{"formula": "*MoO2(CH3)Cl + *H → *MoO2Cl + *CH4 on Mo(321)", "xc": "harmonic transition-state theory on optB88-vdW//rev-vdW-DF2", "remark": "the same calculation in rev-vdW-DF2 missed its lab check on barriers; the saddle is only one stage's, and another may be higher; DFT didn't follow the whole path", "log10 of the forward rate coefficient in s⁻¹ per surface site at 200 °C, for unit coverages of the reactants": -0.7, "log10 of the forward rate coefficient in s⁻¹ per surface site at 300 °C, for unit coverages of the reactants": 1.8, "log10 of the forward rate coefficient in s⁻¹ per surface site at 400 °C, for unit coverages of the reactants": 3.5, "log10(k_rev/s⁻¹) at 300 °C, per site at unit coverages": 2.9}
{"formula": "elementary step CCHC* + * → CHC* + C* on Ru(0001)", "xc": "harmonic transition-state theory on rev-vdW-DF2", "remark": "this method missed its lab check on barriers", "log10 of the forward rate constant in s⁻¹ at 200 °C": 4.3, "log10 of the forward rate constant in s⁻¹ at 300 °C": 5.9, "log10 of the forward rate constant in s⁻¹ at 400 °C": 7.1, "log10(k_rev/s⁻¹) at 300 °C, per site at unit coverages": 2.3}
{"formula": "the reaction Rh(PF3)* → Rh* + PF3* on Rh(211)", "xc": "harmonic transition-state theory on RPBE//rev-vdW-DF2", "remark": "no saddle, as the path falls straight to the products", "log10 of the forward rate constant in s⁻¹ at 200 °C": 10.9, "log10 of the forward rate constant in s⁻¹ at 300 °C": 11.1, "log10 of the forward rate constant in s⁻¹ at 400 °C": 11.3, "log10(k_rev/s⁻¹) at 300 °C, per site at unit coverages": 10.3}
{"formula": "the reaction cyclo[C(CH2CH3)(SiI)CHCHCHCH]* → (EtCp)* + SiI* on Ru/Si-terminated CsCl-type RuSi(110)", "xc": "harmonic transition-state theory on r²SCAN+rVV10//rev-vdW-DF2", "remark": "the same calculation in rev-vdW-DF2 missed its lab check on barriers", "log10 of the forward rate constant in s⁻¹ at 200 °C": 6.2, "log10 of the forward rate constant in s⁻¹ at 300 °C": 7.5, "log10 of the forward rate constant in s⁻¹ at 400 °C": 8.4, "log10(k_rev/s⁻¹) at 300 °C, per site at unit coverages": 7.5}
{"formula": "reaction Ir(MeCp)* → Ir* + (MeCp)* on Ir(111)", "xc": "harmonic transition-state theory on RPBE//rev-vdW-DF2", "remark": "DFT didn't follow the whole path", "log10 of the forward rate constant in s⁻¹ at 200 °C": -10.2, "log10 of the forward rate constant in s⁻¹ at 300 °C": -6.6, "log10 of the forward rate constant in s⁻¹ at 400 °C": -4.0, "log10(k_rev/s⁻¹) at 300 °C, per site at unit coverages": 7.7}